DFT results

A P-on-Si substitution (site 2 of 5) in Ge<sub>6</sub>Si<sub>5</sub>C (#6) (1 in every 10 substituted) was studied in HSEsol, where its D(E) averaged from about 0.4 eV below to about 0.4 eV above E<sub>F</sub> equals 0.125 states/eV per atom. Within DFT (r2SCAN), a Zn-on-Cd substitution in CdSnAsSb (#9) (1 in every 8 substituted) is found to have a substitutional energy of -0.05 eV. Bi substituting for Se (site 1 of 2) in a sheet of Zr3S2Se4 (1 in 12) was studied in r2SCAN+D3(BJ)-ATM (remark: doubtful), where its work function equals 5.45 eV. Mn<sub>5</sub>Co (#65) was studied in PBEsol+DMFT, where its largest persistent d-electron local moment in the paramagnet equals 0.828 μ_B, its maximum instantaneous local moment of a d shell equals 2.217 μ_B and its quasiparticle mass renormalization equals 1.978. Within rVV10, Ga substituting for Sn (next to 6 Se) in TaSn2SSe5 (P3m1) (1 in 8) is found to have a D(E) averaged from about 0.4 eV below to about 0.4 eV above E<sub>F</sub> of 0.349 states/eV per atom. Within HISS, the (100) surface plane of Sc<sub>4</sub>SiPS<sub>2</sub> (#119) (10.5 Å slab) (remark: doubtful: it includes the strain energy of another functional's geometry) is found to have a γ<sub>surf</sub> of 0.77 J/m². Within hybrid DFT (HSE06), the (110) surface of Sc5RhAu4 (P4/mmm) (9.4 Å film) (remark: doubtful) is found to have a D(E) averaged from about 0.2 eV below to about 0.2 eV above E<sub>F</sub> of 0.534 states/eV per atom. Within EV93, a (100)-cut slab of Ba<sub>2</sub>CdB<sub>2</sub>O<sub>6</sub> (approximately 8 Å thick, with Ca on the outermost Ba sites) is found to have an E<sub>vac</sub> − E<sub>CBM</sub> of 2.28 eV. Within optB88-vdW, Ta<sub>3</sub>Re<sub>3</sub>S<sub>11</sub>Cl (#1) (intermediate pair configuration) is found to have a D(E) averaged from about 0.4 eV below to about 0.4 eV above E<sub>F</sub> of 0.287 states/eV per atom. SrCaTi<sub>2</sub>N<sub>4</sub> (#99) was studied in DFT (r2SCAN), where its lattice parameter a equals 3.839 Å and its c-axis lattice parameter equals 7.621 Å. The (110) surface plane of Ag<sub>2</sub>TeS (#36) (12.2 Å slab) was studied in DFT (r2SCAN) (remark: doubtful: so small a gap may close between the k-points), where its calculated band gap equals 0.07 eV. Within DFT (r2SCAN), the neutral La vacancy (next to 12 La) in MgLa<sub>7</sub> (#225) (32-atom simulation cell) is found to have a D(E) averaged from about 0.4 eV below to about 0.4 eV above E<sub>F</sub> of 1.292 states/eV per atom. Within DFT (PBEsol), a Pt-on-Ni substitution in SrNiCuZn (#160) (1 in every 8 substituted) is found to have a D(E) averaged from about 0.4 eV below to about 0.4 eV above E<sub>F</sub> of 0.486 states/eV per atom. SrRh2Ga2 (I4/mmm) was studied in DFT (PBEsol), where its elastic stiffness constant C<sub>33</sub> equals 112.6 GPa, its elastic stiffness constant C<sub>44</sub> equals 37.82 GPa, its ν (Hill average) equals 0.296, its speed of sound (longitudinal, polycrystalline) equals 4.298 km s⁻¹, its transverse elastic wave velocity in the polycrystal equals 2.311 km s⁻¹ and its elastic Debye temperature θ<sub>D</sub> equals 289.0 K. Within SevenNet-0 (machine-learned potential), Ti<sub>6</sub>AlInO<sub>2</sub> (#38) is found to have a B<sub>0</sub> of 123 GPa. The neutral Cu vacancy in CuMnSnSe<sub>4</sub> (#74) (28-atom cell, μ<sub>i</sub> = μ<sub>i</sub>(pure element)) was studied in AM05 (remark: doubtful: it includes the strain energy of another functional's geometry), where its formation enthalpy equals -0.25 eV. The neutral B vacancy in CaRuB (#129) (24-atom cell, μ<sub>i</sub> = μ<sub>i</sub>(pure element)) was studied in MACE-MPA-0 (machine-learned potential), where its formation enthalpy equals 2.07 eV. The (010) surface plane of Hg<sub>3</sub>STe<sub>2</sub> (#44) (6.7 Å slab) was studied in DFT (r2SCAN), where its average nearest-neighbor distance ⟨d<sub>NN</sub>⟩ equals 2.652 Å, its slab thickness between the outermost nuclei equals 4.904 Å and its minimum interatomic distance equals 2.537 Å. Within DFT (PBEsol), a (110)-cut slab of MgScRhPd (approximately 11 Å thick, with Ag on the outermost Mg sites) is found to have a work function of 4.21 eV. The (100) surface plane of ScCo<sub>4</sub>Sb<sub>2</sub> (#136) (7.3 Å slab) was studied in MACE-MPA-0 (machine-learned potential), where its γ<sub>surf</sub> equals 1.15 J/m². Within DFT (PBEsol), a Lu-on-La substitution in LaRuGeSi<sub>2</sub> (#107) (1 in every 9 substituted) is found to have a D(E) averaged from about 0.4 eV below to about 0.4 eV above E<sub>F</sub> of 0.368 states/eV per atom. The (010) surface plane of AgCu<sub>2</sub>AuSn<sub>2</sub> (#63) (18.9 Å slab) was studied in DFT (r2SCAN), where its average nearest-neighbor distance ⟨d<sub>NN</sub>⟩ equals 2.697 Å, its slab thickness between the outermost nuclei equals 16.63 Å and its minimum interatomic distance equals 2.603 Å. Within DFT (PBEsol), a Bi-on-Sb substitution in Pd<sub>2</sub>InSb (#187) (1 in every 8 substituted) is found to have a substitutional energy of 0.35 eV. Within HISS, the (010) surface plane of InGaAlP<sub>3</sub> (#9) (17.8 Å slab) is found to have a calculated band gap of 2.20 eV.